Simulation summary

Within PBEsol ΔSCF on r2SCAN+rVV10 geometries, an O atom (bonded to 2 Si of the surface) of adsorbed atomic O on Si0.5Ge0.5(100), with OH on each dimer's Si and H on its Ge, on alternate sides of the row (coverage 0.82 per nm²) (remark: not checked against measurements; one random arrangement of the alloy; a bond of the surface opens) is found to have an O 1s binding energy shift relative to O bonded to 2 H in gas-phase H2O of -4.27 eV.

Within ωB97X-D3(BJ), the reactant complex of the gas-phase ligand exchange Ti(CH3)Cl3 + SiH3N(CH3)2 → Ti(N(CH3)2)(CH3)Cl2 + SiH3Cl (singlet) is found to have a ΔS with respect to the free reactants at 298 K and 1 bar of -187.2 J/(mol K) and a net charge of the first reactant fragment from Hirshfeld population analysis of -0.12 e.

the cleavage of the Si–N bond of the silicon nitride cluster model Si(NH2)2(OH)-NHSiH3 by H3PO4 in aqueous solution (no further explicit waters, etchant at 1 mol/L, associative path) was studied in DLPNO-CCSD(T)/CBS//B3LYP-D4 plus ωB97M-V/SMD solvation (remark: this method missed its lab check; probably overstates the barrier, as another protonated group would leave first; ωB97M-V's Si-N barriers are far below those from measured etch rates), where its ΔG‡ at 25 °C (maximum rise in G from the reactants or any prior minimum) equals 45.6 kJ mol⁻¹ and its log10 of the Eyring rate constant per bond (s⁻¹) at 25 °C and 1 M etchant equals 4.8.

the aqueous cleavage of the Mo-N bond of MoO2(OH)-NHMoO2OH (a cluster model of the oxidised surface of a nitride of Mo) by OH⁻ (3 further explicit waters, etchant at 1 mol/L, hydrolysis) was studied in ωB97M-V/SMD//B3LYP-D4 (remark: this method missed its lab check; includes the metal's uptake of water; the metal may hold too few waters; forms with a further bridge, which can be much lower, were left out), where its E_elec(RC) rel. to isolated reactants equals -187.5 kJ mol⁻¹, its electronic barrier to Mo–N bond scission measured from the separated reactants equals -167.2 kJ mol⁻¹ and its ΔE_elec of the product complex vs. separated reactants equals -251.0 kJ mol⁻¹.

Within DD-r2SCAN, the C_i defect in monoclinic zirconium dioxide [P2_1/c, No. 14] (M_tot = 1 μ_B at q = -1, M_tot = 0 μ_B at q = -2, metastable state at q = -2) (remark: one charge is never the lowest (negative U); the host also self-traps holes; such barriers missed their lab check, and real ones can be far lower) is found to have a Marcus hole-capture barrier, q = -2 of 1.76 eV.

Within HSE06, Cu_Zn-S_O in wurtzite zinc(II) oxide [P6_3mc, No. 186] (charge 0, spin 1/2, about Cs symmetry, nucleus: Zn with 3 O at 1.96 Å and 1 S at 2.25 Å, 3.66 Å from the atom with the most spin, mean of 2 alike) is found to have a zinc-67 nuclear quadrupole coupling constant (NQCC) of 8.21 MHz, an EFG asymmetry (Vxx − Vyy)/Vzz of 0.34, a net unpaired spin inside the atomic Voronoi polyhedron of 0.002 electrons, a l = 0 projected spin population in the atom's PAW sphere of -0.001 electrons, a PAW-sphere p spin population of the atom of -0.001 electrons and a d-projected spin magnetization within the atom's PAW sphere of 0.001 electrons.

the splitting of surface-bound SiH4 into adsorbed SiH3 and one hydrogen adatom on the silicon-terminated (110) face of Mo3Si precovered with 17.7 fluorine atoms per square nanometer (slab area 1.35 × 10⁻¹⁴ cm² per cell) was studied in harmonic transition-state theory on optB88-vdW//rev-vdW-DF2 (remark: the same calculation in rev-vdW-DF2 missed its lab check on clean surfaces' barriers; the barrier may be too high, as the path starts above the reactants' lowest state; the surface itself rearranges; the layer rearranges into a higher form than its reference, and a lower one may exist), where its common logarithm of the reaction probability per surface collision from the gas phase at 300 °C, layer blocking not included equals -21.3.

Within r2SCAN, F_N near the interface of the Si3N4-capped polar faces of GaN (6.1 Å inside GaN from interface 1, Si3N4/GaN on the (0001) Ga face) (remark: one site in one model; a metastable level in HSE06; the same calculation in HSE06 missed its lab check) is found to have a thermodynamic charge transition level ε(+2/+1) referenced to the GaN valence band maximum of 2.28 eV and a thermodynamic charge transition level ε(+1/0) referenced to the GaN valence band maximum of 1.76 eV.

the one-electron reductive loss of H2O from aqueous [Cu(C4H5NO4)(H2O)2] giving [Cu(C4H5NO4)(H2O)]⁻ (ligand, in any protonation state: L-aspartate) was studied in PBE0-D3(BJ)/SMD//B3LYP-D4 with no outer waters and a literature proton hydration energy (remark: the same calculation in ωB97M-V/SMD missed its lab check; the method's mean absolute error on like measurements is 0.38 V), where its standard reduction potential vs. SHE equals -0.01 V.

a single F adatom on monolayer 1T-SnS2 was studied in r2SCAN+rVV10, where its adatom–S bond length (shortest) at the most stable site equals 1.75 angstrom, its zad − z_top(clean) at the lowest-energy site equals 1.34 angstrom, its Bader partial charge at the energetically preferred site equals -0.57 e and its adatom spin moment magnitude (Hirshfeld) at the preferred adsorption site equals 0.18 Bohr magnetons.

A Zn atom (bonded to 4 O; 2.53 Å from the defect) at interstitial H (charge -1; as H on metal; nearest metals In at 1.8 Å, Zn at 2.5 Å, Zn at 2.6 Å, Zn at 2.7 Å and Zn at 3.2 Å) in indium zinc oxide (amorphous, 1 In per 3 Zn) was studied in LAK on r2SCAN geometries (remark: such values missed their lab check; a learned potential made the glass; usually not the lowest form at this charge), where its nuclear quadrupole coupling constant C_Q of ⁶⁷Zn equals -16.4 MHz.

The recoil ejection of H from the surface of Si(110), with one H on each top Si atom, then modified (added H: 1.6 per nm²) (kick along the outward normal to the H atom, which has 1 H-Si bond to the surface and is outermost, 1.25 nm² cell at 0 K) was studied in r2SCAN+rVV10 on r2SCAN geometries (remark: the same calculation in r2SCAN missed its lab check on differences between elements' cohesive energies), where its vertical dissociation energy for removing a neutral hydrogen atom at fixed geometry equals 3.65 eV.